Simulation summary

Formula; Space group; Case; Method; Lattice thermal conductivity [W/(m K)]; Isotopically pure lattice thermal conductivity [W/(m K)]; Lattice thermal conductivity in 100 nm grains [W/(m K)]; Lattice thermal diffusivity [mm²/s]; Isochoric heat capacity [MJ/(m³ K)]; Heat capacity weighted anharmonic linewidth percent of frequency
LuNbO4; P2/c; at 600 K; DFT (r2SCAN); 3.1; 3.1; 2.7; 0.97; 3.24; 5.1
BiGa3(BO3)4; R32; at 600 K; DFT (r2SCAN); 3.3; 3.3; 2.9; 0.91; 3.59; 3.4